Q: What does PET-MAD-S 1.6 (machine-learned potential) give for tetragonal AgIn$_2$Zn (P4mm, #99)?
A: The lowest zone-centre optic mode frequency (negative when imaginary) is 24.03 cm-1.